Zr2ZnIn (I4/mmm), (100) surface, 4.3 Å film by LDA → vacuum work function 3.95 eV
ordered ScP$_{0.5}$As$_{0.5}$ (R$\bar{3}$m, rhombohedral), (11$\bar{2}$0)-oriented surface, slab thickness = 9.4 Å by PBEsol → vacuum work function 4.34 eV
ordered Mn$_{2}$Ga$_{0.5}$Al$_{2.5}$ (C2/m, monoclinic), (010)-oriented surface, slab thickness = 7.9 Å by r2SCAN → vacuum work function 4.56 eV
Pd$_{3}$AsSe (C2/m, monoclinic), (100)-oriented surface, slab thickness = 15.3 Å by r2SCAN → vacuum work function 4.84 eV